Computed values

## perovskite (SrTiO3)_4 containing 1 substitutional Ba at Sr positions, (001) film clamped to the lattice of SrRuO3, space group Pm, pseudocubic axes a ≤ b, single domain at 0 K and fixed strain
DFT (PBEsol) results
remark: the same calculation in r2SCAN+rVV10 missed its lab check; for one orientation of the dopants; seems to include a switch that may be irreversible; the cell is polar, so this may be a frozen ferroelectric's response; r2SCAN+rVV10 missed a lab check of how strain shifts anatase's soft mode; omits the quantum motion that keeps real SrTiO3 non-polar
polarization induced by 1 MV/cm (normal to the film, in the softer sense): 51.12 μC/cm²
energy density stored at 1 MV/cm (normal to the film, in the softer sense): 2.46 J/cm³

## non-crystalline In–Ga–Zn oxide with [In]:[Ga]:[Zn] = 1:1:2, Ga atom (bonded to 4 O; 3.60 Å from the defect) at an O vacancy holding one H (charge +1; as H on metal; the missing O was bonded to 1 In, 1 Ga and 2 Zn; nearest metals Zn at 1.9 Å, Zn at 1.9 Å, In at 2.3 Å, Ga at 2.9 Å and Ga at 3.6 Å)
HSE06 on r2SCAN geometries results
remark: such values missed their lab check; a learned potential made the glass
quadrupole coupling C_Q of ⁷¹Ga: -19.0 MHz

## β-Si3N4(0001) with 6.0 NH2/nm² and 6.0 NH/nm², band of the scissor of NH2 bonded to Si (4 modes per cell) at the reacting site after the step Mo(CO)6 → Mo(CO)5* + CO, slab model with a cell area of 1.5 nm²
DFT (PBEsol) results
remark: such values missed their lab check in r2SCAN+rVV10; the product may have lower forms
harmonic wavenumber (intensity-weighted mean): 1469 cm-1

## alpha-quartz SiO2 [P3221], Sn on Si's site next to interstitial F, charge 0, spin 1/2, about C1 symmetry, nucleus: Si with 4 O at 1.59 to 1.68 Å, 1.68 Å from the atom with the most spin
PBEsol on HSE06 geometries results
remark: HSE06, which gave the structure, may spread the hole too far; the isotropic part lacks core polarization
isotropic ²⁹Si hyperfine coupling a: 21.1 MHz
axial ²⁹Si hyperfine coupling b (A∥ = a + 2b): -0.64 MHz

## anatase TiO2 co-doped with 1 N substituting for O and 1 interstitial H per 16 formula units, most favorable arrangement found, cell and ions relaxed, space group Pm, axes referred to ideal anatase, a ≤ b
DFT (PBEsol) results
remark: not checked against measurements; includes local shifts around the defects
mean polar displacement of Ti along a: 0.014 Å
mean polar displacement of Ti along b: 0.000 Å
mean polar displacement of Ti along c: 0.002 Å
ionic polarization from formal charges: 2.6 μC/cm²

## the reaction CCHCHC(CC)CC* → CCHCHCCC* + C2* on Ru(10-11)
r2SCAN+rVV10//rev-vdW-DF2 results
remark: not checked against measurements
reaction energy (each species adsorbed separately): -0.49 eV

## O-site N dopant in a-InGaZnO4, parent site O, CN = 4: Ga (2.02 Å), In (2.11, 2.16, 2.29 Å)
HSE06 hybrid DFT results
remark: a learned potential made the glass; not checked against measurements, and a related check on crystals missed; one site in one model; includes a lasting rearrangement of the glass
transition level above valence band (+1/-1): 1.70 eV

## the reaction Al(C2H5)I* → AlI* + C2H5* on Al-terminated Al3Ta(110)
optB88-vdW//rev-vdW-DF2 results
remark: this method puts whole depositions too far uphill; the surface itself rearranges
reaction energy (each species adsorbed separately): 0.52 eV

## otherwise clean Si0.5Ge0.5(001)-2×1, reaction H* + H* → H2(g) (recombinative desorption) at the two atoms of one dimer (Si-H and Si-H), 2.46 nm² cell
r2SCAN+rVV10 results
remark: this method missed its lab check on barriers; one random arrangement of the alloy
activation barrier: 2.47 eV
reverse barrier (from the adsorbed products): 0.49 eV

## gas-phase reaction SiH3(CH2Ph) → SiH2 + toluene
transition-state theory on r2SCAN-D4//PBE0-D3(BJ) results
remark: not checked against measurements
log10 of the high-pressure rate constant in s⁻¹ (200 °C): -15.8
log10 of the high-pressure rate constant in s⁻¹ (300 °C): -10.6
log10 of the high-pressure rate constant in s⁻¹ (400 °C): -6.9

## ReBe2 [P63/mmc], (11-20) top surface, current along [0001], single crystal with fully diffuse surfaces
r2SCAN + a Boltzmann size-effect model results
remark: not checked against measurements; its bulk resistivity comes from a calculation that missed its lab check
thin-film resistivity at 295 K (5 nm thick): 17.3 μΩ cm
thin-film resistivity at 295 K (10 nm thick): 14.4 μΩ cm
thin-film resistivity at 295 K (20 nm thick): 12.9 μΩ cm

## single gas-phase pair of neutral Fe and Tl atoms, head-on approach along the lowest potential curve found, at the stated c.m. energy
scalar-relativistic r2SCAN results
remark: not checked against measurements
distance of closest approach (at 300 eV): 0.888 Å
distance of closest approach (at 1000 eV): 0.658 Å
distance of closest approach (at 3000 eV): 0.4793 Å

## gas-phase reaction GaF3(CO) → GaF3 + CO
a collision-limit estimate on PBE0-D3(BJ) results
remark: not checked against measurements
log10 of an upper bound on the high-pressure rate constant in s⁻¹ (200 °C): 11.2
log10 of an upper bound on the high-pressure rate constant in s⁻¹ (300 °C): 12.1
log10 of an upper bound on the high-pressure rate constant in s⁻¹ (400 °C): 12.8

## gas-phase reaction Si(OCH3)3(CH2CH2CH3) + Si(NH2)4 → Si(NH2)(OCH3)2(CH2CH2CH3) + Si(NH2)3(OCH3), second reactant: a molecular model of an amino group; surface modeled: silicon nitride
r2SCAN-D4//ωB97X-D3(BJ) results
remark: not checked against measurements; a lower saddle may exist
transition-state enthalpy at 298 K (relative to the separated reactants, singlet path, step 1 of 2): 67.5 kJ/mol

## N_O defect in a-In-Ga-Zn-O with a cation ratio of In:Ga:Zn = 2:1:2, on the oxygen site formerly bound to zinc at 1.88 Å, gallium at 2.07 Å and indium at 2.16 and 2.34 Å
HISS results
remark: a learned potential made the glass; not checked against measurements, and a related check on crystals missed; one site in one model
reaction energy of filling the O vacancy (negative if favourable) (from ½N2, charge 0 when empty and -1 when filled, Fermi level at the conduction band minimum): -0.35 eV
reaction energy of filling the O vacancy (negative if favourable) (from ½N2, charge +2 when empty and -1 when filled, Fermi level at the conduction band minimum): -0.02 eV

## CaIr3Si7 [R-3c], r2SCAN structure
r2SCAN meta-GGA results
mean Fermi velocity: 4.10 ×10⁵ m/s

## Zn at the coincidence interface of Rh(111) with Ti-terminated TiN(111), one solute atom per 1.00 nm², matched at 16:13 surface cells, rotated by 13.9°, TiN strained by -0.4% and -0.4%
r2SCAN meta-GGA results
remark: this method missed its lab check; an idealized interface, with no sites tried inside the TiN; the conductor would break within itself first
Rice-Wang change in the work of separation per solute atom (negative if embrittling) (solute on the TiN fracture surface): 0.54 eV
change in the work of separation per area (solute on the TiN fracture surface): 0.09 J/m²

## W [Im-3m], one chlorine atom captured by a single vacancy, Cl in 9-fold W coordination
PBEsol on rescaled r2SCAN geometries results
remark: not checked against measurements
binding energy of interstitial Cl to the vacancy (positive if they attract, without zero-point energy): 7.37 eV
binding energy of interstitial Cl to the vacancy (positive if they attract, with zero-point energy from r2SCAN): 7.42 eV

## rock salt Al0.75Sc0.25N with La on 8.33% of the cation sites, stress-free, one quasi-random Al32Sc12La4N48 cell
DFT (PBEsol) results
remark: not checked against measurements
lattice constant a: 4.321 Å

## hydrolysis of SiF3–OSiH3 (a cluster mimicking SiO2) at the Si–O bond promoted by NH3(aq), extra explicit waters: 3, etchant: 1 M, mechanism: associative
PBE0-D3(BJ)/SMD//B3LYP-D4 results
remark: this method missed its lab check
Gibbs energy barrier at 25 °C (largest rise from the reactants or any minimum reached first): 57.6 kJ/mol
log10 of the Eyring rate per bond in s⁻¹ (25 °C, 1 mol/L of etchant): 2.7

## polar orthorhombic HfO2 (space group 29) with a cation-site Ti fraction of 6.25%, at zero stress, single quasirandom Hf30Ti2O64 supercell without domain walls, tensor axes: 1 long axis, 3 along P (P = 0 in fluorite)
r2SCAN+rVV10 results
remark: not checked against measurements
elastic constant C11: 379 GPa
elastic constant C22: 410 GPa
elastic constant C33: 401 GPa
elastic constant C23: 127 GPa
elastic constant C13: 103 GPa
elastic constant C12: 141 GPa

## M-phase (P21/c) Hf0.5Zr0.5O2 (-111) film with 6 layers of metal ions and vacuum on both sides, Hf and Zr in alternate planes, bare, doped with 1 Ge for Hf per 44 Å² cell, dopants in the outermost cation layer
one-shot HSE06 on r2SCAN+rVV10 orbitals and geometries results
remark: not checked against measurements; the k-mesh can miss a band edge
ionisation energy (face near the dopants): 7.38 eV
ionisation energy (far face): 7.59 eV
electron affinity (face near the dopants): 2.28 eV
electron affinity (far face): 2.50 eV
computed band gap (counting any surface states): 5.09 eV

## Mo(NH3)Cl5* dissociation to Mo(NH3)Cl4* and Cl* on the Mo/N termination of β-Mo2N(001)
harmonic transition-state theory on optB88-vdW//rev-vdW-DF2 results
remark: the same calculation in rev-vdW-DF2 missed its lab check on barriers; further bonds break past the saddle
log10 of the forward rate constant in s⁻¹ (200 °C): 5.5
log10 of the forward rate constant in s⁻¹ (300 °C): 6.8
log10 of the forward rate constant in s⁻¹ (400 °C): 7.7
log10 of the backward rate constant in s⁻¹ (300 °C, per site at unit coverages): -15.6

## pristine Mo(110), inhibitor layer of 1,2,4-triazole (bound by triazole → C2H3N3*), 1.54 nm² periodic slab model
optB88-vdW//r2SCAN+rVV10 results
remark: r2SCAN+rVV10 missed its lab check on layers' densities and losses
reaction energy per added molecule (from 0 to 0.7 per nm²): -4.46 eV
reaction energy per added molecule (from 0.7 to 1.3 per nm²): -4.52 eV
reaction energy per added molecule (from 1.3 to 2 per nm²): -4.91 eV
reaction energy per added molecule (from 2 to 2.6 per nm²): -4.33 eV
reaction energy per added molecule (from 2.6 to 3.3 per nm²): -2.24 eV